Calculated properties

| formula | symmetry | case | theory | remark | result |
|---|---|---|---|---|---|
| isolated neutral B–Fe atom pair | - | lowest electronic state found, spin-unrestricted | scalar-relativistic r2SCAN | - | number of unpaired electrons (nα − nβ) at r = 0.1 Å 1; number of unpaired electrons (nα − nβ) at r = 0.125 Å 1; number of unpaired electrons (nα − nβ) at r = 0.15 Å 1; number of unpaired electrons (nα − nβ) at r = 0.2 Å 1; number of unpaired electrons (nα − nβ) at r = 0.25 Å 1; number of unpaired electrons (nα − nβ) at r = 0.3 Å 1 |
| polar Pca2₁ HfO2 with cation-site Al and anion-site F fractions of 3.12% and 1.56% respectively | - | stress-free, one quasi-random Hf31AlO63F cell, single domain, axis 1 the long one and 3 along the polarization as counted from fluorite | r2SCAN+rVV10 | not checked against measurements | piezo coefficient d33 -1.9 pm/V; piezo coefficient d31 -3.6 pm/V; piezo coefficient d32 -1.9 pm/V; piezo coefficient d15 -3.5 pm/V; piezo coefficient d24 6.2 pm/V; d33,f (clamped film, along c) -3.50 pm/V |
| gas-phase reaction [LaH3]2 → 2 LaH3 | - | - | a collision-limit estimate on ωB97M-V//PBE0-D3(BJ) | not checked against measurements | maximum possible log10 k∞ at 200 °C, k∞ in s⁻¹ -13.2; maximum possible log10 k∞ at 300 °C, k∞ in s⁻¹ -7.6; maximum possible log10 k∞ at 400 °C, k∞ in s⁻¹ -3.7 |
| O-deficient, Lu-doped monoclinic Hf0.5Zr0.5O2 (P21/c), 6.25% of cation sites holding Lu and 1.56% of O sites empty for charge neutrality | - | clamped to the polar phase's (001) plane at 0% biaxial strain, in its own lowest orientation, one quasi-random Hf15Zr15Lu2O63 cell | r2SCAN+rVV10 | - | mean Bader charge on Lu atoms 2.20 e; mean Bader charge on Hf atoms 2.72 e; mean Bader charge on Zr atoms 2.68 e; mean Bader charge on O atoms -1.35 e |
| CH3CCH adsorbed on Ru/Si-terminated CsCl-type RuSi(110) | - | - | detailed balance with unit sticking on rev-vdW-DF2 | this method missed its lab check on binding energies | lg(k_des/s⁻¹) at T = 200 °C -0.7; lg(k_des/s⁻¹) at T = 300 °C 2.5; lg(k_des/s⁻¹) at T = 400 °C 4.7 |
| amorphous InGaZnO4 of low density (5.24 g/cm³) | - | In atom (bonded to 5 O; 3.69 Å from the defect) at an O vacancy (charge +2; the missing O was bonded to 1 In and 2 Ga; nearest metals Ga at 1.9 Å, Ga at 2.2 Å, In at 2.7 Å, Ga at 3.2 Å and Zn at 3.5 Å) | DFT-r2SCAN | such values missed their lab check, which had only other elements; a learned potential made the glass | QCC C_Q for In-115 172 MHz; η (EFG) 0.72 |
| reaction SiH2Cl2* → SiHCl2* + H* on Si-terminated CoSi2(111) precovered with 6.3 CH2CHCH2 per nm² | - | 1.12 nm² cell | r2SCAN+rVV10//rev-vdW-DF2 | the same calculation in rev-vdW-DF2 missed its lab check on clean surfaces' barriers; the surface itself rearranges; an adsorbed state may be short-lived; the search may have missed a lower arrangement of the layer; the barrier may be too low, as DFT didn't follow the whole path; a lower path may have been missed | reverse activation energy relative to the separately adsorbed products 1.03 eV |
| monoclinic HfO2 | P21/c | Mn on Hf's site, net spin 4 μB at charge -1 and 5 μB at charge -2 | DFT-HSE06 | such values missed their lab check | Franck–Condon shift dFC in charge state -1, from the geometry of charge state -2 1.39 eV; Huang–Rhys factor on the q = -1 potential energy surface, starting from the q = -2 structure 31; effective phonon energy ħΩ in charge state -1, along the -1/-2 configuration coordinate 40 meV; Franck–Condon shift dFC in charge state -2, from the geometry of charge state -1 1.60 eV; Huang–Rhys factor on the q = -2 potential energy surface, starting from the q = -1 structure 42; effective phonon energy ħΩ in charge state -2, along the -1/-2 configuration coordinate 34 meV |